r²SCAN+rVV10 gives NiTiTe₂ (space group P3m1) a V/N of 23.6 Å³/atom.